DFT results

We ran r2SCAN+rVV10 on Ag₃TlNa₂Cl₆ [C2/m] and found that its energy separation ΔE to the next valence band is 0.69 eV.